DFT results

r2SCAN+U run on Na2Ni(SeO4)2·2H2O [P-1], (01-1) surface, ending in Na over H, from the bulk band edges finished: electron affinity (EA) = 2.3 eV
r²SCAN run on Si3N4 [P63/m], C migration by the vacancy mechanism, β-phase, on N's site, paired with a vacancy of N, charge 0 (remark: In r2SCAN a form with the empty site further from the guest, or the host further rearranged, lies up to 0.4 eV below the lowest compact form; The program warned of excitonic_instability at the lowest form or on the highest hop, so an electronic state may not be the lowest; At the highest saddle the closed shell isn't the lowest electronic state) finished: migration energy along at least the [0 0 1] direction = 5.19 eV, highest TS energy among impurity hops = 5.19 eV, 3D migration energy Em (upper bound) = 5.44 eV
HSE run on Al2(HPO3)3 [P63/m], (11-22) surface, ending in H over 2 O (out of PO3), Al2HPO2 (out of Al2HP2O2), O, P (out of Al2HP2O2), PO (out of PO3), H and 2 O, from the bulk band edges finished: VBM depth below vacuum = 8.4 eV
DD-RSH-CAM run on Ca3Ga2N4 [C2/c], N vacancy, site 8f at 0.12 0.33 0.02 (remark: further charges may be stable) finished: (2+/3+) level relative to the valence band maximum = 0.47 eV, (2+/3+) level's depth below the conduction band minimum = 3.07 eV, (+/2+) level relative to the valence band maximum = 0.85 eV, (+/2+) level's depth below the conduction band minimum = 2.68 eV, (-/+) level relative to the valence band maximum = 2.94 eV, (-/+) level's depth below the conduction band minimum = 0.59 eV
r2SCAN with HSE06 band edges run on DyNiBi [F-43m], interstitial H (remark: further charges may be stable; 4f levels left out) finished: (-/+) level relative to the valence band maximum = 0.26 eV, (-/+) level's depth below the conduction band minimum = 0.04 eV
r2SCAN+rVV10 run on (110)-oriented ordered Mg0.75Zn0.25Se surface [No. 215], Mg2Se2-terminated, with MgZnSe2 beneath and, on the other side, MgZnSe2-terminated, with Mg2Se2 beneath finished: mean surface excess energy per unit area = 0.61 J m⁻², isotropic part of the mean tensile surface stress = 0.2 N/m
r2SCAN+rVV10 run on (101)-oriented AgCu2SbTe4 surface [No. 121], Te-terminated, with Cu, Te and Sb beneath finished: vacuum work function = 5.2 eV
r2SCAN+rVV10 with HSE06 band edges run on CdZnSe2 [Pmn21], In on Cd's site, in the growth that favours it most finished: energy of defect formation with the Fermi level at the gap centre = -0.20 eV
r2SCAN with HSE06 band edges run on ZnAl2S4 [Fd-3m], In on Zn's site, in the growth that favours it most finished: formation energy at the VBM for charge state +1 = -1.72 eV, formation energy at the VBM for charge state 0 = 1.43 eV, formation energy at the VBM for charge state -1 = 4.37 eV
r2SCAN+rVV10 with HSE06 band edges run on monoclinic AsSi [No. 12], As-site S (S_As), site 4i at 0.04 0 0.32, in the growth that favours it most finished: energy of defect formation with the Fermi level at the gap centre = 1.16 eV
r2SCAN+rVV10 run on (010)-oriented monoclinic As2Se3 surface, Se-terminated, with Se and As beneath finished: cleavage energy = 22.6 meV/Å^2, mean tensile surface stress (τ11 + τ22)/2 = 0.0 N/m
r2SCAN+rVV10 with HSE06 band edges run on indium selenide (In2Se3) [No. 9], In-site Zn (Zn_In), site 4a at 0.03 0.26 0.5, in the growth that favours it most (remark: further charges may be stable) finished: formation energy at the VBM for charge state 0 = 1.14 eV, formation energy at the VBM for charge state -1 = 1.36 eV
r2SCAN+U run on (100)-oriented LaNaNiO6W surface [No. 11], terminated by 2 O, with O and LaNiW beneath finished: computed energy gap at the surface = 2.66 eV
r2SCAN+rVV10 run on (100)-oriented C20H44Li2N4 surface [No. 2], terminated by H (out of 3 H), with 2 H (out of 3 H) and CH beneath, from the bulk band edges finished: VBM depth below vacuum = 3.6 eV
r²SCAN run on Ba2Y2O5 [C2/m], (010) surface, ending in Ba2Y2O5 over Ba2Y2O5, from the bulk band edges finished: VBM depth below vacuum = 3.7 eV
r²SCAN run on sapphire (Al2O3), O self-interstitial (O_i) finished: (0/+) level relative to the valence band maximum = 0.55 eV, (2-/0) level relative to the valence band maximum = 3.44 eV
HSE run on C6H8Cl2CuN2 [C2/m], (100) surface, ending in H2Cl over 2 H, from the bulk band edges finished: electron affinity (EA) = 4.0 eV
r²SCAN run on UPdGe [Pnma], (001) surface, ending in PdGe over U finished: outward relaxation of surface Ge atoms relative to the slab center = -0.01 Å, outward relaxation of surface Pd atoms relative to the slab center = -0.21 Å
r²SCAN run on CuFSeSr [No. 129], neutral vacant Sr site (Va_Sr), Sr-rich finished: defect formation energy = 5.2 eV
HSE run on iron vanadium selenide (Fe2VSe3) [No. 11] finished: computed band gap of the monolayer = 0.68 eV
HSE run on cubic In2O3, pair made of In-site Zr and In-site Zr (Zr_In–Zr_In) finished: pair binding energy (Zr_In (q = +1) + Zr_In (q = +1) ⇌ (Zr_In-Zr_In) (q = +2), energy cost of separating the pair) = -0.27 eV
r²SCAN run on La-Zn compound LaZn4 [No. 63], (101) slab, Zn-terminated, with LaZn2 beneath finished: vacuum work function = 3.7 eV
HSE run on O4SiZr [No. 141], pair made of Zr-site Y and a H interstitial (Y_Zr–H_i) finished: (2-/0) level relative to the valence band maximum = 5.07 eV, (2-/0) level's depth below the conduction band minimum = 1.38 eV
r²SCAN run on α-B2O3 [No. 152], neutral vacant O site (Va_O), site 3a at 0.84 0 1/3, O-rich finished: defect formation energy without geometry optimisation = 7.42 eV, change in total magnetic moment = 0.0 μ_B
r²SCAN run on La-Ni-In compound LaNi3In6 [No. 59], (011) slab, La-terminated, with In beneath finished: vacuum work function = 3.6 eV
DD-RSH-CAM run on HoAl3(BO3)4 [R32], N on O's site, site 9e at 0.59 0 0.5 (remark: 4f levels left out) finished: (-/0) level relative to the valence band maximum = 4.40 eV, (-/0) level's depth below the conduction band minimum = 5.34 eV
r2SCAN+rVV10 run on Ba2BiAlS5 [Pnma], (100) surface, ending in S over Bi finished: surface energy = 0.5 J m⁻²
PBE0 run on monoclinic HfO2 [P21/c], In on Hf's site next to Sr on Hf's site (remark: the host may rearrange around In_Hf–Sr_Hf(-1)) finished: (3-/-) level relative to the valence band maximum = 2.07 eV
HSE run on cesium lanthanum copper selenide (CsLa2CuSe4) [No. 63], (001) slab, CsCuSe-terminated, with Se beneath, from the bulk band edges finished: VBM depth below vacuum = 4.7 eV
HSE run on beta-Ga2O3 [C2/m], C on O's site next to Li on Ga's site (remark: C_O–Li_Ga(-2) has rearranged away from the named sites; shallow levels aren't counted) finished: min. stable charge state = -2 e
r²SCAN run on terbium aluminum silicide (Tb2Al3Si2) [No. 12], (010) slab, Tb2Al3Si2-terminated, with Tb2Al3Si2 beneath finished: outward relaxation of surface Si atoms relative to the slab center = 0.14 Å, outward relaxation of surface Al atoms relative to the slab center = -0.02 Å, outward relaxation of surface Tb atoms relative to the slab center = 0.03 Å
r2SCAN with HSE06 band edges run on BaO6PdTe [No. 149], Pd-on-Te antisite (Pd_Te) finished: (2-/-) level relative to the valence band maximum = 2.47 eV, (2-/-) level's depth below the conduction band minimum = 0.85 eV